Relaxed structures from a DFT study of Si on Ga's site at the perfect screw dislocation in GaP (F-43m)

They can include metastable forms and reference structures, such as a clean host or a free molecule. Learned potentials proposed many of the starting structures, and made any amorphous part.

The defect in the dipole's cell (Ga287P288Si, charge +1), relaxed in r2SCAN:
576
Lattice="20.4179 -18.8984 1.9269 19.8643 18.8984 -1.9277 0 0 15.4207" pbc="T T T"
Ga 28.945 9.834 -0.939
P 13.308 8.986 -0.714
P 26.705 9.092 -0.728
Ga 13.303 6.626 -0.645
Ga 15.532 9.787 -0.571
Ga 24.451 13.032 -0.572
P 17.793 5.89 -0.481
P 24.489 5.921 -0.549
Ga 20.012 6.699 -0.464
P 20.007 9.058 -0.506
Ga 22.233 9.862 -0.544
P 15.531 12.148 -0.538
P 22.225 12.223 -0.486
Ga 17.752 12.957 -0.453
Ga 17.82 3.534 -0.34
P 17.731 15.316 -0.311
Ga 19.944 16.135 -0.284
Ga 39.157 0.385 0.023
P 19.872 18.489 -0.029
Ga 5.565 0.457 0.098
Ga 28.852 0.545 0.205
P 24.698 -3.515 0.385
Ga 13.576 -2.842 0.368
Ga 26.912 -2.709 0.449
P 5.476 2.804 0.371
Ga 34.594 3.472 0.408
P 32.37 2.632 0.566
Ga 7.7 3.553 0.61
Ga 11.35 -6.054 0.742
P 11.395 -3.736 0.661
P 7.7 5.925 0.713
P 29.223 -6.677 0.815
Ga 30.084 6.69 0.867
P 30.085 9.05 0.942
Ga 9.931 6.67 1.03
P 9.937 9.038 0.952
P 9.09 -6.705 1.071
Ga 31.442 -5.905 1.155
P 31.42 -3.508 1.249
P 27.828 6.01 1.171
Ga 12.177 9.783 1.167
Ga 25.59 9.88 1.24
P 12.237 2.68 1.295
Ga 27.838 3.686 1.25
P 14.436 5.859 1.327
P 25.591 12.246 1.309
Ga 16.66 6.659 1.424
Ga 23.366 6.716 1.392
P 16.655 9.019 1.374
P 23.363 9.078 1.363
Ga 18.879 9.825 1.422
Ga 14.405 12.932 1.375
P 4.555 -3.502 1.52
Ga 33.669 -2.807 1.524
Ga 6.768 -2.665 1.452
P 10.304 -0.553 1.503
P 25.632 2.809 1.535
Ga 14.451 3.496 1.47
P 21.141 5.919 1.469
P 18.87 12.185 1.47
Ga 21.092 12.992 1.465
P 18.946 2.742 1.622
Ga 21.153 3.562 1.615
P 21.06 15.35 1.617
P 33.523 -0.457 1.828
Ga 12.441 0.355 1.846
Ga 25.563 0.45 1.816
P 16.83 -0.433 1.946
P 23.401 -0.382 1.911
Ga 2.2 0.419 1.927
Ga 19.034 0.39 1.895
Ga 35.773 0.359 1.928
P 6.687 -0.326 2.005
P 19.226 -16.158 2.201
Ga 21.442 -15.339 2.217
P 21.332 -3.549 2.204
Ga 16.886 -2.79 2.19
P 14.675 -3.604 2.315
Ga 23.54 -2.731 2.25
P 35.73 2.706 2.29
Ga 4.362 3.584 2.311
P 21.416 -12.979 2.351
Ga 16.939 -12.25 2.393
Ga 23.639 -12.175 2.424
P 16.932 -9.886 2.445
Ga 19.157 -9.08 2.398
P 19.146 -6.717 2.35
Ga 14.685 -5.963 2.443
Ga 21.366 -5.91 2.357
P 14.711 -13.058 2.487
P 23.636 -9.81 2.453
P 25.865 -6.64 2.513
P 28.122 -3.472 2.516
Ga 10.198 -2.802 2.499
Ga 25.861 -9.006 2.583
P 8.825 2.885 2.623
Ga 31.224 3.498 2.625
Ga 12.461 -9.107 2.652
P 12.463 -6.752 2.667
Ga 28.102 -5.858 2.681
P 31.223 5.866 2.723
Ga 28.863 0.564 2.838
Ga 8.745 0.563 2.896
Ga 28.952 9.856 2.919
P 11.077 5.873 3.024
P 32.599 -6.756 3.078
Ga 7.965 -5.864 3.059
P 28.969 2.881 3.123
Ga 11.077 3.499 3.121
Ga 26.71 6.743 3.149
P 13.297 9.019 3.145
P 26.713 9.101 3.142
P 7.988 -3.488 3.22
Ga 30.339 -2.796 3.245
Ga 13.305 6.652 3.214
P 24.485 5.951 3.32
P 20.006 9.05 3.347
Ga 15.528 9.799 3.284
Ga 22.232 9.853 3.308
P 15.52 12.161 3.318
Ga 24.45 13.024 3.276
P 34.813 -3.606 3.431
Ga 24.497 3.597 3.45
P 17.788 5.878 3.373
Ga 20.01 6.691 3.389
P 22.225 12.214 3.365
Ga 17.745 12.964 3.404
Ga 3.409 -2.727 3.506
P 15.588 2.703 3.456
Ga 17.807 3.518 3.516
P 17.716 15.325 3.548
Ga 37.027 -2.793 3.556
P 22.286 2.779 3.554
Ga 19.932 16.14 3.577
P 26.81 -0.328 3.718
P 3.266 -0.38 3.836
P 20.147 -0.407 3.846
P 36.963 -0.436 3.796
Ga 15.633 0.357 3.817
Ga 22.331 0.427 3.822
Ga 39.171 0.385 3.847
P 19.846 18.495 3.84
P 13.387 -0.458 3.918
Ga 5.447 0.425 3.919
Ga 32.582 0.358 3.9
P 22.565 -16.125 4.122
P 18.008 -3.582 4.13
Ga 20.216 -2.762 4.105
Ga 18.092 -15.382 4.158
P 24.69 -3.503 4.23
Ga 13.526 -2.808 4.222
P 30.437 -0.545 4.235
P 5.487 2.797 4.228
P 18.066 -13.02 4.3
Ga 20.291 -12.209 4.286
P 20.282 -9.846 4.327
P 22.498 -6.676 4.308
Ga 18.03 -5.942 4.272
Ga 26.9 -2.669 4.291
Ga 34.599 3.497 4.28
P 24.759 -12.955 4.358
Ga 15.816 -9.109 4.389
Ga 22.507 -9.041 4.365
P 15.811 -6.749 4.356
Ga 24.722 -5.87 4.396
Ga 13.594 -12.268 4.459
Ga 26.983 -12.169 4.529
P 13.592 -9.911 4.53
P 26.983 -9.809 4.534
P 11.28 -3.509 4.497
P 32.381 2.682 4.452
Ga 7.69 3.672 4.505
Ga 11.302 -5.903 4.59
P 7.683 6.003 4.581
P 29.226 -6.694 4.67
Ga 30.077 6.673 4.713
Ga 29.218 -9.059 4.752
P 30.081 9.038 4.79
P 9.937 9.054 4.81
P 9.083 -6.675 4.934
Ga 9.935 6.688 4.884
Ga 31.488 -6.052 5.001
P 27.845 5.925 5.035
P 31.532 -3.733 5.081
Ga 27.843 3.557 5.138
Ga 12.175 9.793 5.055
Ga 25.58 9.89 5.095
P 12.225 2.632 5.18
P 14.431 5.841 5.178
P 16.655 9.015 5.224
P 23.356 9.085 5.224
P 25.577 12.246 5.169
Ga 14.403 12.93 5.246
Ga 6.787 -2.701 5.28
Ga 14.445 3.471 5.333
P 21.136 5.921 5.325
Ga 16.657 6.651 5.277
Ga 23.356 6.727 5.253
Ga 18.88 9.824 5.274
P 18.874 12.185 5.32
Ga 21.099 12.993 5.316
P 4.563 -3.517 5.368
Ga 33.717 -2.843 5.377
P 25.618 2.806 5.38
Ga 8.717 0.521 5.514
P 18.946 2.742 5.474
Ga 21.156 3.565 5.458
P 21.071 15.354 5.464
Ga 25.692 0.461 5.641
P 33.779 -0.486 5.698
P 16.819 -0.441 5.746
Ga 19.011 0.388 5.722
P 6.58 -0.375 5.793
P 23.483 -0.369 5.758
Ga 2.192 0.418 5.813
Ga 35.933 0.363 5.787
Ga 12.355 0.319 5.915
Ga 16.876 -2.795 6.03
P 19.226 -16.16 6.051
Ga 21.441 -15.345 6.067
P 14.667 -3.613 6.138
P 21.343 -3.541 6.065
Ga 23.555 -2.719 6.103
P 35.759 2.704 6.139
P 21.417 -12.984 6.204
P 19.15 -6.712 6.21
Ga 21.371 -5.904 6.214
Ga 4.359 3.583 6.151
Ga 16.944 -12.241 6.252
Ga 23.64 -12.178 6.279
P 16.936 -9.879 6.305
P 23.631 -9.817 6.307
Ga 19.16 -9.074 6.256
Ga 14.681 -5.972 6.284
P 28.083 -3.51 6.347
P 14.718 -13.041 6.354
Ga 25.859 -9.027 6.433
P 25.852 -6.662 6.36
P 8.821 2.761 6.413
Ga 12.456 -9.114 6.473
P 12.453 -6.754 6.462
Ga 28.081 -5.876 6.527
P 30.424 -0.568 6.542
Ga 31.188 3.507 6.505
Ga 10.198 -2.894 6.567
P 31.208 5.873 6.583
Ga 28.947 9.838 6.771
Ga 7.946 -5.875 6.928
Ga 30.334 -2.894 6.884
P 10.293 -0.57 6.909
Ga 11.038 3.5 6.949
P 11.064 5.868 6.873
P 32.591 -6.746 6.993
Ga 26.704 6.747 6.971
P 13.308 8.986 6.996
P 26.707 9.098 6.983
P 7.95 -3.513 7.107
P 28.964 2.766 7.05
Ga 13.304 6.627 7.065
Ga 15.533 9.788 7.139
Ga 24.452 13.032 7.139
P 17.795 5.89 7.229
P 24.484 5.944 7.171
Ga 20.014 6.7 7.244
P 20.007 9.059 7.204
Ga 22.234 9.861 7.168
P 15.531 12.148 7.172
P 22.226 12.223 7.226
P 34.805 -3.61 7.318
P 15.614 2.71 7.317
Ga 24.492 3.589 7.304
Ga 17.752 12.956 7.257
Ga 37.019 -2.795 7.427
Ga 3.422 -2.719 7.354
P 22.28 2.778 7.404
Ga 17.822 3.533 7.369
P 17.731 15.315 7.399
Ga 19.944 16.134 7.427
Ga 32.495 0.32 7.538
Ga 22.323 0.423 7.635
P 3.348 -0.369 7.695
P 20.122 -0.403 7.689
P 26.711 -0.374 7.672
P 36.959 -0.441 7.712
Ga 15.794 0.368 7.671
Ga 39.157 0.385 7.734
P 19.872 18.489 7.682
P 13.644 -0.485 7.758
Ga 5.565 0.457 7.808
Ga 28.844 0.526 7.934
P 22.559 -16.123 7.981
Ga 18.106 -15.371 8.014
P 17.992 -3.575 7.983
Ga 20.204 -2.759 7.953
Ga 20.297 -12.208 8.14
Ga 18.02 -5.937 8.126
P 24.7 -3.518 8.085
Ga 13.578 -2.842 8.079
P 5.476 2.804 8.081
Ga 34.594 3.471 8.118
P 18.075 -13.014 8.155
P 24.761 -12.953 8.216
P 20.285 -9.847 8.182
Ga 15.806 -9.103 8.245
Ga 22.509 -9.043 8.221
P 15.798 -6.74 8.212
P 22.499 -6.681 8.163
Ga 24.722 -5.88 8.249
Ga 26.92 -2.702 8.175
Ga 13.582 -12.252 8.318
P 32.37 2.632 8.273
Ga 7.7 3.554 8.319
Ga 26.981 -12.149 8.413
P 13.573 -9.884 8.386
P 26.984 -9.791 8.402
P 11.396 -3.734 8.373
P 7.7 5.926 8.422
P 29.216 -6.665 8.527
Ga 11.352 -6.053 8.452
Ga 29.223 -9.041 8.614
Ga 30.084 6.689 8.574
Ga 9.931 6.672 8.739
P 9.936 9.041 8.661
P 30.085 9.05 8.652
P 9.091 -6.701 8.782
Ga 31.438 -5.901 8.865
P 27.828 6.009 8.878
Ga 12.177 9.785 8.876
P 31.415 -3.504 8.956
P 12.237 2.68 9.005
Ga 27.838 3.684 8.952
P 14.437 5.859 9.036
Ga 25.591 9.881 8.951
P 25.592 12.247 9.02
Ga 16.661 6.659 9.133
Ga 23.366 6.72 9.109
P 16.655 9.02 9.084
P 23.362 9.081 9.082
Ga 18.879 9.825 9.132
Ga 14.404 12.933 9.085
P 4.556 -3.502 9.231
Ga 33.665 -2.807 9.234
Ga 6.768 -2.664 9.163
P 10.305 -0.553 9.214
P 25.633 2.804 9.23
Ga 14.451 3.497 9.18
P 21.14 5.922 9.181
P 18.87 12.185 9.18
Ga 21.092 12.992 9.176
P 18.948 2.743 9.333
Ga 21.155 3.566 9.309
P 21.06 15.35 9.328
P 33.521 -0.456 9.536
Ga 25.569 0.447 9.533
P 23.405 -0.385 9.612
Ga 2.2 0.419 9.637
Ga 12.442 0.355 9.557
Ga 19.035 0.391 9.611
Ga 35.772 0.359 9.638
P 16.831 -0.432 9.664
P 6.687 -0.326 9.716
P 19.227 -16.158 9.912
Ga 21.442 -15.339 9.928
P 21.334 -3.549 9.912
Ga 16.888 -2.79 9.902
Ga 23.544 -2.735 9.947
P 14.676 -3.604 10.027
P 35.731 2.706 10
Ga 4.362 3.583 10.021
P 21.417 -12.979 10.061
Ga 16.939 -12.25 10.104
Ga 23.639 -12.175 10.135
Ga 19.157 -9.08 10.108
P 19.146 -6.717 10.06
Ga 21.366 -5.91 10.064
P 14.711 -13.058 10.197
P 16.932 -9.887 10.155
P 23.636 -9.81 10.164
P 25.863 -6.639 10.221
Ga 14.685 -5.963 10.154
P 28.118 -3.459 10.245
Ga 10.198 -2.801 10.21
Ga 25.861 -9.005 10.293
P 8.825 2.885 10.333
Ga 31.234 3.499 10.331
Ga 12.461 -9.107 10.362
P 12.463 -6.752 10.377
Ga 28.097 -5.85 10.4
P 31.222 5.866 10.431
Ga 8.745 0.563 10.606
Ga 28.892 0.582 10.567
Ga 28.951 9.852 10.629
P 11.077 5.873 10.732
P 32.598 -6.754 10.787
Ga 7.965 -5.864 10.77
P 28.97 2.893 10.835
Ga 11.076 3.499 10.831
P 7.989 -3.488 10.931
Ga 13.305 6.652 10.923
Ga 26.711 6.738 10.856
P 13.297 9.02 10.854
P 26.712 9.096 10.853
Ga 30.339 -2.798 10.956
P 24.491 5.934 11.039
Ga 15.528 9.8 10.994
Ga 22.23 9.855 11.022
P 15.521 12.162 11.027
Ga 24.449 13.024 10.987
P 34.812 -3.605 11.14
Ga 24.492 3.574 11.134
P 17.787 5.879 11.084
Ga 20.007 6.692 11.098
P 20.005 9.051 11.058
P 22.224 12.215 11.077
Ga 17.745 12.965 11.114
Ga 3.409 -2.727 11.216
P 15.588 2.703 11.166
Ga 17.807 3.52 11.224
Ga 37.027 -2.792 11.266
P 22.281 2.787 11.262
P 17.716 15.325 11.258
Ga 19.932 16.141 11.287
P 3.266 -0.381 11.546
P 36.962 -0.435 11.506
P 26.78 -0.316 11.525
Ga 15.63 0.358 11.529
Ga 22.346 0.442 11.505
P 19.846 18.495 11.55
P 13.385 -0.458 11.63
P 20.165 -0.403 11.566
Ga 5.447 0.425 11.63
Ga 32.58 0.358 11.608
Ga 39.17 0.385 11.557
P 22.566 -16.125 11.832
P 18.013 -3.579 11.842
Ga 20.223 -2.76 11.812
Ga 18.092 -15.381 11.868
P 24.692 -3.511 11.936
Ga 13.525 -2.809 11.933
P 5.487 2.796 11.938
P 18.067 -13.019 12.011
Ga 20.291 -12.209 11.997
P 20.282 -9.846 12.037
P 22.497 -6.676 12.017
Ga 18.033 -5.939 11.983
Ga 26.901 -2.689 12.041
P 30.435 -0.551 11.957
Ga 34.603 3.498 11.989
P 24.76 -12.955 12.068
Ga 15.817 -9.108 12.1
Ga 22.507 -9.042 12.076
P 15.813 -6.748 12.067
Ga 24.722 -5.879 12.106
Ga 13.595 -12.267 12.169
Ga 26.984 -12.169 12.239
P 13.593 -9.911 12.24
P 26.983 -9.809 12.244
P 11.28 -3.51 12.208
P 32.383 2.682 12.161
Ga 7.69 3.671 12.216
Ga 11.301 -5.905 12.301
P 7.684 6.002 12.292
P 29.227 -6.695 12.381
Ga 30.072 6.66 12.424
Ga 29.218 -9.06 12.463
P 30.076 9.028 12.5
P 9.94 9.05 12.518
P 9.082 -6.678 12.644
Ga 9.936 6.684 12.594
Ga 31.49 -6.053 12.712
P 27.83 5.908 12.747
P 31.534 -3.732 12.792
Ga 12.177 9.791 12.765
Ga 25.579 9.887 12.805
P 12.224 2.632 12.89
Ga 27.86 3.538 12.851
P 14.43 5.842 12.888
P 16.653 9.016 12.934
P 23.356 9.079 12.935
P 25.576 12.244 12.879
Ga 6.787 -2.701 12.991
Ga 14.443 3.472 13.043
P 21.134 5.922 13.036
Ga 16.655 6.652 12.988
Ga 23.356 6.72 12.964
Ga 18.879 9.824 12.985
P 18.873 12.186 13.03
Ga 14.405 12.93 12.956
Ga 21.097 12.995 13.027
P 4.563 -3.517 13.079
Ga 33.719 -2.842 13.087
P 25.616 2.727 13.107
Ga 8.717 0.521 13.224
P 18.943 2.743 13.183
Ga 21.15 3.568 13.169
P 21.07 15.356 13.175
P 33.776 -0.485 13.409
Ga 19.013 0.39 13.432
Si 25.689 0.453 13.352
P 6.579 -0.375 13.504
P 16.822 -0.441 13.455
P 23.546 -0.339 13.461
Ga 2.191 0.419 13.523
Ga 35.931 0.363 13.497
Ga 12.352 0.319 13.625
Ga 16.877 -2.795 13.741
P 19.226 -16.16 13.761
Ga 21.442 -15.345 13.777
P 14.667 -3.614 13.849
P 21.359 -3.522 13.776
Ga 23.583 -2.727 13.817
P 35.759 2.705 13.85
P 21.418 -12.984 13.914
P 19.158 -6.703 13.921
Ga 21.382 -5.894 13.924
Ga 4.359 3.582 13.861
Ga 16.946 -12.238 13.962
Ga 23.64 -12.179 13.99
P 16.939 -9.875 14.016
P 23.632 -9.817 14.018
Ga 19.164 -9.068 13.966
Ga 14.68 -5.973 13.994
P 14.72 -13.039 14.064
Ga 25.86 -9.03 14.144
P 25.853 -6.664 14.072
P 28.094 -3.518 14.065
P 8.821 2.76 14.123
Ga 12.452 -9.119 14.183
P 12.452 -6.758 14.173
Ga 28.085 -5.889 14.244
Ga 31.2 3.511 14.214
Ga 10.197 -2.896 14.277
P 30.426 -0.568 14.255
P 31.21 5.875 14.294
Ga 7.945 -5.877 14.638
Ga 30.346 -2.893 14.601
P 10.291 -0.571 14.619
P 11.064 5.867 14.583
P 32.593 -6.747 14.702
Ga 11.038 3.499 14.66
Ga 26.703 6.742 14.685
P 7.949 -3.514 14.817
P 28.975 2.782 14.762
P 34.807 -3.61 15.028
P 15.613 2.71 15.027
Ga 24.485 3.564 15.042
Ga 37.02 -2.794 15.138
Ga 3.422 -2.719 15.064
P 22.27 2.779 15.117
P 26.683 -0.322 15.3
Ga 32.497 0.321 15.253
P 3.348 -0.369 15.405
P 20.136 -0.402 15.389
P 36.958 -0.441 15.422
Ga 15.791 0.368 15.379
Ga 22.337 0.434 15.368
P 13.642 -0.486 15.466
P 22.559 -16.123 15.691
Ga 18.107 -15.371 15.724
P 17.996 -3.573 15.692
Ga 20.207 -2.757 15.666
Ga 20.297 -12.206 15.85
Ga 18.023 -5.935 15.837
P 18.076 -13.013 15.865
P 24.761 -12.954 15.926
P 20.287 -9.845 15.892
Ga 22.51 -9.041 15.931
P 15.8 -6.739 15.922
P 22.502 -6.677 15.875
Ga 13.584 -12.249 16.028
Ga 15.807 -9.102 15.956
Ga 24.728 -5.885 15.964
Ga 26.981 -12.151 16.124
P 13.574 -9.883 16.096
P 26.985 -9.793 16.113
Ga 29.226 -9.05 16.324
